crystal & case & theory & remark & result \\
\hline
AbA-BcB-CbC-BcB-stacked 4-layer MoS$_{2}$ & sites lettered from the bottom, anions in capitals & optB86b-vdW & not checked against measurements & absolute VBM position (referenced to the vacuum above) -5.544 eV; conduction-band minimum (CBM) measured from the upper-surface vacuum level -4.526 eV \\
4L WSe$_{2}$ in the AbA/CaC/AbA/BcB stacking sequence & sites lettered from the bottom, anions in capitals & rev-vdW-DF2 & not checked against measurements & absolute VBM position (referenced to the vacuum above) -5.166 eV; conduction-band minimum (CBM) measured from the upper-surface vacuum level -4.072 eV \\
antiparallel PtS$_{2}$ homobilayer with the stacking sequence AbC AcB & at -4% biaxial strain, sites lettered from the bottom, anions in capitals & optB86b-vdW & not checked against measurements & absolute VBM position (referenced to the vacuum above) -5.977 eV; conduction-band minimum (CBM) measured from the upper-surface vacuum level -4.834 eV \\
5-layer stack of InSe in AbbA BccB CaaC AbbA BccB stacking & sites lettered from the bottom, anions in capitals & rev-vdW-DF2 & not checked against measurements & absolute VBM position (referenced to the vacuum above) -5.596 eV; conduction-band minimum (CBM) measured from the upper-surface vacuum level -5.076 eV \\
bilayer of α-In2Se3-type Ga2Se3 (fourfold side down) in AbBcA CaAbC stacking & sites lettered from the bottom, anions in capitals & HSE06 on r2SCAN+rVV10 geometries & not checked against measurements & VBM energy at 0.32 of the Γ→M path referenced to the vacuum level above -6.628 eV; layer-resolved VBM weight (layer 1, numbered bottom to top) 0.00 %; layer-resolved VBM weight (layer 2, numbered bottom to top) 100 %; conduction band minimum at Γ relative to the top vacuum level -6.038 eV; CBM weight on layer 1 from the bottom 96 %; CBM weight on layer 2 from the bottom 4 % \\
anti-aligned CdBr$_{2}$-on-InSe bilayer in the AbbA BaC registry & sites lettered from the bottom, anions in capitals, strained to a common lattice & LDA & not checked against measurements & absolute VBM position (referenced to the vacuum above) -6.079 eV; conduction-band minimum (CBM) measured from the upper-surface vacuum level -4.478 eV \\
two-dimensional GeSe monolayer with the SnS-type lattice & at +1% biaxial strain, relaxed from a polar start & r²SCAN & not checked against measurements & absolute VBM position (referenced to the vacuum above) -5.258 eV; conduction-band minimum (CBM) measured from the upper-surface vacuum level -3.314 eV \\
parallel-stacked bilayer H-MoTe$_{2}$ (AbA BcB) & at -1% biaxial strain, sites lettered from the bottom, anions in capitals & r2SCAN+rVV10 & not checked against measurements & K-point valence band edge referenced to the upper vacuum level -5.030 eV; layer-resolved VBM weight (layer 1, numbered bottom to top) 1 %; layer-resolved VBM weight (layer 2, numbered bottom to top) 99 %; E$_{C}$ − E$_{vac}$,top at 0.60 of the Γ→K path -3.889 eV; CBM weight on layer 1 from the bottom 59 %; CBM weight on layer 2 from the bottom 41 % \\
single-layer HfSe$_{2}$ stacked on polar single-layer In$_{2}$S$_{3}$ with the α-In$_{2}$Se$_{3}$ structure & 1×1 on 1×1 cells, the polar layer strained to fit, the polar layer's dipole away from HfSe2, which lies on its sixfold side & r2SCAN+rVV10 & not checked against measurements & valence band maximum at the Γ point with respect to the top-surface vacuum level -5.912 eV; layer-resolved VBM weight (layer 1, numbered bottom to top) 0.00 %; layer-resolved VBM weight (layer 2, numbered bottom to top) 100 %; conduction band minimum at Γ relative to the top vacuum level -5.458 eV; CBM weight on layer 1 from the bottom 96 %; CBM weight on layer 2 from the bottom 4 % \\
a bilayer of α-In2Se3 (fourfold side up) on α-In2Se3 (fourfold side down) in AbBcA BaCcB stacking & at +4% biaxial strain, sites lettered from the bottom, anions in capitals & r2SCAN+rVV10 & not checked against measurements & valence-band maximum (VBM) energy referenced to the upper vacuum level, at a fraction 0.44 of the path from Γ to K -5.306 eV; layer-resolved VBM weight (layer 1, numbered bottom to top) 50 %; layer-resolved VBM weight (layer 2, numbered bottom to top) 50 %; conduction band minimum at Γ relative to the top vacuum level -4.752 eV; CBM weight on layer 1 from the bottom 51 %; CBM weight on layer 2 from the bottom 49 % \\
a parallel bilayer of WS2 in AbA BcB stacking & under a vertical pressure of 0.5 GPa, sites lettered from the bottom, anions in capitals & rev-vdW-DF2 with spin-orbit coupling & not checked against measurements & valence band maximum at the Γ point with respect to the top-surface vacuum level -5.540 eV; layer-resolved VBM weight (layer 1, numbered bottom to top) 46 %; layer-resolved VBM weight (layer 2, numbered bottom to top) 54 %; E$_{C}$ − E$_{vac}$,top at 0.53 of the Γ→K path -4.307 eV; CBM weight on layer 1 from the bottom 63 %; CBM weight on layer 2 from the bottom 37 % \\
an SnS-type monolayer of SnTe & at +2% strain along the armchair axis with the other axis held, relaxed from a polar start & r2SCAN+rVV10 & not checked against measurements & valence band maximum relative to the vacuum above (at 0.80 of the way from Γ to X) -4.309 eV; E$_{C}$ − E$_{vac}$,top at 0.83 of the Γ→Y path -3.311 eV \\
single-layer BN stacked on polar single-layer In$_{2}$Te$_{3}$ with the α-In$_{2}$Se$_{3}$ structure & √3×√3 on 1×1 cells, rotated by 30°, the polar layer strained to fit, the polar layer's dipole towards BN, which lies on its fourfold side & optB86b-vdW & not checked against measurements & absolute VBM position (referenced to the vacuum above) -4.568 eV; conduction-band minimum (CBM) measured from the upper-surface vacuum level -3.929 eV \\
4-layer stack of BN in Ab Ca Ab Bc stacking & sites lettered from the bottom, anions in capitals & r2SCAN+rVV10 & not checked against measurements & valence-band maximum (VBM) energy referenced to the upper vacuum level, at a fraction 0.95 of the path from Γ to K -5.895 eV; layer-resolved VBM weight (layer 1, numbered bottom to top) 14 %; layer-resolved VBM weight (layer 2, numbered bottom to top) 78 %; layer-resolved VBM weight (layer 3, numbered bottom to top) 8 %; layer-resolved VBM weight (layer 4, numbered bottom to top) 0.00 %; conduction band edge at M with respect to the vacuum level above the slab -1.029 eV \\
a stack of MoSe2, WSe2 and MoSe2 (bottom to top) in AbA BcB CaC stacking & sites lettered from the bottom, anions in capitals, strained to a common lattice & r2SCAN+rVV10 & not checked against measurements & valence band maximum at the Γ point with respect to the top-surface vacuum level -5.241 eV; layer-resolved VBM weight (layer 1, numbered bottom to top) 14 %; layer-resolved VBM weight (layer 2, numbered bottom to top) 64 %; layer-resolved VBM weight (layer 3, numbered bottom to top) 22 %; CB edge position (K point) vs. top vacuum level -4.096 eV; CBM weight on layer 1 from the bottom 100 % \\
antiparallel-stacked heterobilayer of SnS$_{2}$ atop GaS with the stacking sequence AbbA CbA & sites lettered from the bottom, anions in capitals, strained to a common lattice & HSE06 on r2SCAN+rVV10 geometries & not checked against measurements & valence-band maximum (VBM) energy referenced to the upper vacuum level, at a fraction 0.24 of the path from Γ to K -6.659 eV; layer-resolved VBM weight (layer 1, numbered bottom to top) 93 %; layer-resolved VBM weight (layer 2, numbered bottom to top) 7 %; conduction band edge at M with respect to the vacuum level above the slab -4.882 eV; CBM weight on layer 1 from the bottom 2 %; CBM weight on layer 2 from the bottom 98 % \\
antiparallel bilayer of MgCl2 on H-MoTe2 in AbA CbA stacking & sites lettered from the bottom, anions in capitals, strained to a common lattice & HSE06 on r2SCAN+rVV10 geometries & not checked against measurements & K-point valence band edge referenced to the upper vacuum level -5.084 eV; layer-resolved VBM weight (layer 1, numbered bottom to top) 100 %; layer-resolved VBM weight (layer 2, numbered bottom to top) 0.00 %; CB edge position (K point) vs. top vacuum level -3.641 eV; CBM weight on layer 1 from the bottom 100 %; CBM weight on layer 2 from the bottom 0.00 % \\
a parallel bilayer of SnSe2 on ZrSe2 in AbC BcA stacking & sites lettered from the bottom, anions in capitals, strained to a common lattice & r2SCAN+rVV10 & not checked against measurements & valence band maximum at the Γ point with respect to the top-surface vacuum level -6.082 eV; layer-resolved VBM weight (layer 1, numbered bottom to top) 98 %; layer-resolved VBM weight (layer 2, numbered bottom to top) 2 %; conduction band edge at M with respect to the vacuum level above the slab -5.349 eV; CBM weight on layer 1 from the bottom 49 %; CBM weight on layer 2 from the bottom 51 % \\
antiparallel ZrSe$_{2}$ homobilayer with the stacking sequence AbC AcB & under a vertical pressure of 8 GPa, sites lettered from the bottom, anions in capitals & HSE06 on r2SCAN+rVV10 geometries & not checked against measurements & valence band maximum at the Γ point with respect to the top-surface vacuum level -6.133 eV; layer-resolved VBM weight (layer 1, numbered bottom to top) 56 %; layer-resolved VBM weight (layer 2, numbered bottom to top) 44 %; conduction band edge at M with respect to the vacuum level above the slab -4.951 eV; CBM weight on layer 1 from the bottom 40 %; CBM weight on layer 2 from the bottom 60 % \\
a bilayer of α-In2Se3-type Ga2S3 (fourfold side down) in AbBcA BaAcB stacking & sites lettered from the bottom, anions in capitals & LDA & not checked against measurements & absolute VBM position (referenced to the vacuum above) -6.927 eV; conduction-band minimum (CBM) measured from the upper-surface vacuum level -6.641 eV \\
antiparallel-stacked heterobilayer of HfSe$_{2}$ atop GaSe with the stacking sequence AbbA CbA & sites lettered from the bottom, anions in capitals, strained to a common lattice & rev-vdW-DF2 & not checked against measurements & absolute VBM position (referenced to the vacuum above) -5.753 eV; conduction-band minimum (CBM) measured from the upper-surface vacuum level -5.182 eV \\
a 3-layer stack of MoSi2N4 in AbBcBbA CaAbAaC AbBcBbA stacking & sites lettered from the bottom, anions in capitals & rev-vdW-DF2 with spin-orbit coupling & not checked against measurements & valence band maximum at the Γ point with respect to the top-surface vacuum level -5.411 eV; layer-resolved VBM weight (layer 1, numbered bottom to top) 6 %; layer-resolved VBM weight (layer 2, numbered bottom to top) 88 %; layer-resolved VBM weight (layer 3, numbered bottom to top) 6 %; CB edge position (K point) vs. top vacuum level -3.836 eV; CBM weight on layer 1 from the bottom 50 % \\
Janus Te–Mo–S monolayer (H-MoSTe) placed Te face down on single-layer WSe$_{2}$ with the AbA CbC stacking pattern & sites lettered from the bottom, anions in capitals, strained to a common lattice & rev-vdW-DF2 with spin-orbit coupling & not checked against measurements & valence-band maximum (VBM) energy referenced to the upper vacuum level, at a fraction 0.06 of the path from Γ to K -6.153 eV; layer-resolved VBM weight (layer 1, numbered bottom to top) 2 %; layer-resolved VBM weight (layer 2, numbered bottom to top) 98 %; E$_{C}$ − E$_{vac}$,top at 0.56 of the Γ→K path -5.237 eV; CBM weight on layer 1 from the bottom 64 %; CBM weight on layer 2 from the bottom 36 % \\
parallel heterobilayer of HfS$_{2}$ on GaS with AbbA CaB stacking & sites lettered from the bottom, anions in capitals, strained to a common lattice & optB86b-vdW & not checked against measurements & absolute VBM position (referenced to the vacuum above) -6.253 eV; conduction-band minimum (CBM) measured from the upper-surface vacuum level -5.326 eV \\
two-dimensional GeS monolayer with the SnS-type lattice & relaxed from a polar start & LDA & not checked against measurements & absolute VBM position (referenced to the vacuum above) -4.680 eV; conduction-band minimum (CBM) measured from the upper-surface vacuum level -3.514 eV \\
AbA BaB configuration of single-layer MoSSe atop single-layer WSe$_{2}$ with the Se face of the Se-Mo-S sandwich in contact & sites lettered from the bottom, anions in capitals, strained to a common lattice & r2SCAN+rVV10 & not checked against measurements & valence band maximum at the Γ point with respect to the top-surface vacuum level -6.003 eV; layer-resolved VBM weight (layer 1, numbered bottom to top) 28 %; layer-resolved VBM weight (layer 2, numbered bottom to top) 72 %; CB edge position (K point) vs. top vacuum level -4.728 eV; CBM weight on layer 1 from the bottom 0.00 %; CBM weight on layer 2 from the bottom 100 % \\
single-layer SnS$_{2}$ stacked on polar single-layer Ga$_{2}$Se$_{3}$ with the α-In$_{2}$Se$_{3}$ structure & 1×1 on 1×1 cells, the polar layer strained to fit, the polar layer's dipole away from SnS2, which lies on its sixfold side & optB86b-vdW & not checked against measurements & absolute VBM position (referenced to the vacuum above) -5.928 eV; conduction-band minimum (CBM) measured from the upper-surface vacuum level -5.385 eV \\
AbA-BcB-stacked bilayer of Janus MoSSe (S-Mo-Se, bottom to top) on MoSe$_{2}$ & sites lettered from the bottom, anions in capitals, strained to a common lattice & HSE06 on r2SCAN+rVV10 geometries & not checked against measurements & valence band maximum at the Γ point with respect to the top-surface vacuum level -5.003 eV; layer-resolved VBM weight (layer 1, numbered bottom to top) 56 %; layer-resolved VBM weight (layer 2, numbered bottom to top) 44 %; CB edge position (K point) vs. top vacuum level -3.810 eV; CBM weight on layer 1 from the bottom 0.00 %; CBM weight on layer 2 from the bottom 100 % \\
bilayer of GaSe-type Ga2SSe (Se-Ga-Ga-S from the bottom) on H-MoTe2 in AbA BccB stacking & sites lettered from the bottom, anions in capitals, strained to a common lattice & rev-vdW-DF2 with spin-orbit coupling & not checked against measurements & K-point valence band edge referenced to the upper vacuum level -5.322 eV; layer-resolved VBM weight (layer 1, numbered bottom to top) 100 %; layer-resolved VBM weight (layer 2, numbered bottom to top) 0.00 %; CB edge position (K point) vs. top vacuum level -4.477 eV; CBM weight on layer 1 from the bottom 100 %; CBM weight on layer 2 from the bottom 0.00 % \\
heterobilayer of PtS$_{2}$ stacked on polar α-In$_{2}$Se$_{3}$ & 2×2 on √3×√3 cells, rotated by 30°, the polar layer strained to fit, the polar layer's dipole towards PtS2, which lies on its fourfold side & optB86b-vdW & not checked against measurements & absolute VBM position (referenced to the vacuum above) -5.468 eV; conduction-band minimum (CBM) measured from the upper-surface vacuum level -4.747 eV \\
vertical heterostructure of bottom MoS$_{2}$ (AbA), middle WS$_{2}$ (BaB) and top WS$_{2}$ (AcA) monolayers & sites lettered from the bottom, anions in capitals, strained to a common lattice & rev-vdW-DF2 & not checked against measurements & absolute VBM position (referenced to the vacuum above) -5.501 eV; conduction-band minimum (CBM) measured from the upper-surface vacuum level -4.457 eV \\
antiparallel-stacked heterobilayer of SnS$_{2}$ atop GaSe with the stacking sequence AbbA CbA & sites lettered from the bottom, anions in capitals, strained to a common lattice & LDA & not checked against measurements & absolute VBM position (referenced to the vacuum above) -6.041 eV; conduction-band minimum (CBM) measured from the upper-surface vacuum level -5.468 eV \\